Within SevenNet-l3i5 (machine-learned potential), inverse perovskite Ti3InN is found to have an enthalpy of formation of -0.91 eV/atom.
Within PBEsol, MgZnO2 [Fmm2, No. 42] is found to have a cell parameter a of 6.449 angstrom, a length of lattice vector b of 12.88 angstrom, a cell length c of 9.139 angstrom, a D_calc of 4.260 g cm⁻³, a nearest-neighbor distance averaged over all atoms of 1.971 angstrom and a shortest Zn nearest-neighbor distance of 1.976 angstrom.
Within PBEsol, wurtzite InSb ([1-100] axis strained by +1.5%, remaining dimensions unchanged) is found to have a lowest optical phonon frequency at Γ (imaginary shown as negative) of 27.68 cm^-1.
Within PBEsol, Ag5CuSn2 [Pm, No. 6] is found to have a DOS near EF (about ±0.2 eV) of 0.262 states/eV per atom.
Within LDA, W3HfS4Se4 [P-6m2, No. 187] is found to have a DOS near EF (about ±0.4 eV) of 0.183 states/eV per atom.
Within CHGNet 0.3.0 (machine-learned potential), FeB2 [P6/mmm] (+2.4% uniaxial strain along [0001], other dimensions held) is found to have an energy difference ΔE with respect to the unstrained lattice of 2.684 meV per atom and a uniaxial normal stress (compression negative) of 4.228 GPa.
Within PBEsol, CoPd [Pmm2, No. 25] (spin polarisation off) is found to have a cell parameter a of 2.616 angstrom, a length of lattice vector b of 4.242 angstrom, a cell length c of 8.925 angstrom, a D_calc of 11.09 g cm⁻³ and a nearest-neighbor distance averaged over all atoms of 2.505 angstrom.
Au4InSb [C2, No. 5] was studied in PBE, where its enthalpy of formation equals -0.01 eV/atom.